Calculated properties

ordered Mg0.75Zn0.25Te(001) in I-42m by r²SCAN+rVV10 -> γ_surf 0.62 J/m²
La2SnO in P4/nmm by Boltzmann equation in r²SCAN (remark: without scattering by electrons; metallic, and in good metals electrons carry most of the heat; the lattice part leaves out scattering by electrons, so may be too high) -> κ_L,max/κ_L,min at 300 K (r2SCAN, BTE) 2.46, r2SCAN BTE phonon thermal conductivity κ_ph in the direction of poorest heat conduction at 300 K 3.27 W/mK, average κ_L (r2SCAN, 300 K) 6.47 W/mK